Computed values

* strontium iron palladium oxide Sr3Fe2PdO9 in P-3m1, no. 164: r2SCAN+U formation energy -2.03 eV per atom
* MoBa2O3F4 in Cc, no. 9: r²SCAN formation energy -3.37 eV per atom